Simulation summary

We ran GGA-PBE on ordered Hf₀.₂₅Zr₀.₂₅Ti₀.₅O₂ (C222, no. 21) and found that its electron effective mass is 0.81 m₀.

We ran vdW-DF-C09 on AlB₅P₆ (Amm2, no. 38) (P = 1 GPa) and found that its DOS near EF (about ±0.4 eV) is 0.073 states/eV per atom.

We ran PET-OMat-S+D3(BJ) (machine-learned potential) on Ca₂TiGeN₄ (I4̄, no. 82) (-3% biaxial strain parallel to (001)) and found that its atomic volume is 14.0 A^3/atom.

When Au₄NF (P4̄3m, no. 215) (P = 5 GPa) is calculated with B3LYP, the calculated band gap is 1.19 eV.

We ran PET-OMat-S (machine-learned potential) on LiCs3BrICl2 (P4/mmm) and found that its atomic volume is 46.0 A^3/atom.

When ordered W₀.₂₅Mo₀.₇₅SSe (Pm, no. 6) (-3% biaxial strain parallel to (001)) is calculated with PBE+D3(BJ), the longest Se bond length in the first coordination shell is 2.518 Å and the strain along the (001) plane normal is 1.214 %.

When Mg₂TiGeO₆ (R3, no. 146) (-1% uniaxial strain parallel to [0001]) is calculated with DFT-LDA, the a-axis lattice constant is 4.984 Å, the c lattice constant is 13.47 Å, the ρ is 4.557 g/cm³, the mean nearest-neighbour (NN) spacing is 1.887 Å, the minimum distance from Mg to its nearest neighbors is 2.012 Å and the longest Mg bond length in the first coordination shell is 2.138 Å.

We ran GGA-PBEsol on wurtzite gallium phosphide (+1% uniaxial strain parallel to [11̄00]) and found that its hole eff. mass (directional harmonic avg.) is 0.262 m₀, its energy difference ΔE with respect to the unstrained lattice is 0.790 meV/atom and its σ_uniaxial (tensile > 0) is 1.396 GPa. As measured, unstrained GaP (F-43m) has a hole mass of 0.5 m_e (298 K).